Calculated properties

| Compound | Symmetry | System | Functional | Result |
|---|---|---|---|---|
| monoclinic Ti5Zn2Ga5 | C2/m | substitutional Ta impurity at the Ti site (next to 6 Ga, 2 Ti and 4 Zn), 6.67% Ta doping | r2SCAN+SOC | D(E) averaged from about 0.4 eV below to about 0.4 eV above EF 0.534 states/eV per atom |
| tetragonal TiCu2Ge | P4/mmm | - | PBEsol | D(E) averaged from about 0.4 eV below to about 0.4 eV above EF 0.591 states/eV per atom; shear modulus (VRH average) 64.32 GPa; VRH Young's modulus 168.6 GPa; elastic stiffness c11 213.8 GPa; elastic stiffness c12 139.0 GPa; elastic stiffness c13 112.4 GPa |
| Cu2GeS3 | Imm2 | F substituting for S (next to 2 Cu and 2 Ge), 1 in 15 | HSE06 | D(E) averaged from about 0.4 eV below to about 0.4 eV above EF 0.178 states/eV per atom |
| L10 iron platinum | - | substitutional Zn impurity at the Fe site, 25% Zn doping | LDA | D(E) averaged from about 0.4 eV below to about 0.4 eV above EF 0.972 states/eV per atom; near-EF spin polarization -52.78 %; total magnetization of the cell 10 μ_B; largest single-site spin moment (m_max) 2.947 μ_B |